## YCo2As2 in I4/mmm
r2SCAN results
ρλ along the worst axis: 20.5 ×10⁻¹⁶ Ω m²
degree of transport spin polarisation: 37 %

## Ca4Ag3 in R-3m
r2SCAN results
ρλ along the worst axis: 18.8 ×10⁻¹⁶ Ω m²

## Ca4PdAg in P4/mcc
r2SCAN results
ρλ along the worst axis: 21.9 ×10⁻¹⁶ Ω m²

## FeIr2Pt in I-4m2
r2SCAN results
ρλ along the worst axis: 13.8 ×10⁻¹⁶ Ω m²
degree of transport spin polarisation: -8 %

## Ca4Pd2Au5 in P2/m
r2SCAN results
ρλ along the worst axis: 25.8 ×10⁻¹⁶ Ω m²

## ordered HfAs0.75P0.25 in P-3m1
r2SCAN results
ρλ along the worst axis: 49.6 ×10⁻¹⁶ Ω m²

## Er6CoTe2 in Amm2
r²SCAN+rVV10 results
ρλ along the worst axis: 59.0 ×10⁻¹⁶ Ω m²

## Sc8Ge3Se4S in R-3m
r2SCAN results
ρλ along the worst axis: 25.7 ×10⁻¹⁶ Ω m²

## Ti2SiAs3 in P-4m2
r2SCAN results
ρλ along the worst axis: 80.1 ×10⁻¹⁶ Ω m²

## Ba2PdPt3Al4 in P-4m2
r2SCAN results
ρλ along the worst axis: 39.6 ×10⁻¹⁶ Ω m²

## Mn2Pd8Te in C2/m
r2SCAN results
ρλ along the worst axis: 23.1 ×10⁻¹⁶ Ω m²

## La3CuAl3 in C2/m
r2SCAN results
ρλ along the worst axis: 30.9 ×10⁻¹⁶ Ω m²

## WPd2Pt in P4mm
r2SCAN results
ρλ along the worst axis: 10.3 ×10⁻¹⁶ Ω m²

## Mg4SnBi in C2/c
r2SCAN results
ρλ along the worst axis: 27.4 ×10⁻¹⁶ Ω m²

## SrCa3Ag4 in P4/mmm
r2SCAN results
ρλ along the worst axis: 11.7 ×10⁻¹⁶ Ω m²

## Y3RhIr2 in Cmmm
r2SCAN results
ρλ along the worst axis: 31.3 ×10⁻¹⁶ Ω m²

## Sc2CoAs in P21/m
r2SCAN results
ρλ along the worst axis: 313 ×10⁻¹⁶ Ω m²

## LaAu4In5 in C2/m
r2SCAN results
ρλ along the worst axis: 27.0 ×10⁻¹⁶ Ω m²

## Mg7In2 in P-31m
r2SCAN results
ρλ along the worst axis: 14.5 ×10⁻¹⁶ Ω m²

## Zr4MoRu3 in P4/mmm
r2SCAN results
ρλ along the worst axis: 22.4 ×10⁻¹⁶ Ω m²

## Eu2Ir2GeC in Immm
r2SCAN results
ρλ along the worst axis: 103 ×10⁻¹⁶ Ω m²
degree of transport spin polarisation: -47 %

## Sr3Au4In7 in C2/m
r2SCAN results
ρλ along the worst axis: 34.5 ×10⁻¹⁶ Ω m²

## Y2RhAs2 in P63/mmc
r2SCAN results
ρλ along the worst axis: 436 ×10⁻¹⁶ Ω m²

## HfTi2C in Cmmm
r2SCAN results
ρλ along the worst axis: 16.1 ×10⁻¹⁶ Ω m²